Simulation summary

[r2SCAN+rVV10] MoSeTe (Cm), -0.5% biaxial strain in the (100) plane: longest distance from Te to its first shell of neighbours = 2.720 Å, strain normal to the (100) plane = 0.244 %
[WC] Au4Si (I-42m): density of states within about 0.2 eV of the Fermi level = 0.117 states/eV per atom
[r2SCAN] HfNiSi2 (Cmcm): bulk modulus = 175 GPa
[vdW-DF2] C16H22Br6F2As2Sn (P-1) (remark: doubtful): hole mass (harmonic mean over directions) = 2.703 m_e
[PBEsol] MnRhNiIn (Pmmm): net magnetic moment = 1.14 μB per atom
[r2SCAN] NbTa3B4 (Pmm2): formation energy = -0.86 eV per atom
[PBEsol+DMFT] Ba2TiTaO6 (Fm-3m), at 3 GPa: largest lasting moment of a d shell in the paramagnet = 0.326 μB, largest instantaneous moment of a d shell = 1.304 μB, mass enhancement of the quasiparticles = 1.517
[PBEsol] Sb6TeSe3 (Pm), +3.6% biaxial strain in the (100) plane, other dimensions held: density of states within about 0.2 eV of the Fermi level = 0.410 states/eV per atom, energy relative to the unstrained cell = 19.68 meV/atom, mean in-plane stress, positive in tension = 2.848 GPa
[HSE06+D3(BJ)] C12H16Cl4N2O6Pt (P-1), at 8 GPa (remark: doubtful: the cell isn't fully relaxed): mean electron effective mass = 1.35 electron masses
[PBEsol+SOC] DyCuPb (F-43m): net magnetic moment = 1.57 μB per atom
[SevenNet-0 (machine-learned potential)] CuSnO3 (copper stannate) (R-3): formation energy = -1.09 eV per atom
[r2SCAN+rVV10] orthorhombic germanium telluride: longest distance from Ge to its first shell of neighbours = 3.160 Å
[r2SCAN+D3(BJ)] TlGaSeTe (P-6m2), -3% biaxial strain in the (0001) plane (remark: doubtful): energy relative to the unstrained cell = 13.20 meV/atom
[PBEsol] V2In (Cmcm): volume = 15.4 Å³ per atom
[LAK] PtAlIn (P4/nmm): density of states within about 0.2 eV of the Fermi level = 0.370 states/eV per atom
[DSH] NaYO2 (sodium yttrium oxide) (R-3m): calculated smallest direct gap = 7.445 eV